Simulation summary

With PET-MAD-S 1.6 (machine-learned potential), we obtain for W2MoGe3Si3 (Cm) (remark: without LO-TO splitting) a highest optical phonon frequency at Γ of 394 1/cm.
With PET-MAD-S 1.6+D3(BJ) (machine-learned potential), we obtain for GaB2N2As (Cm) (remark: without LO-TO splitting) a highest optical phonon frequency at Γ of 900 1/cm.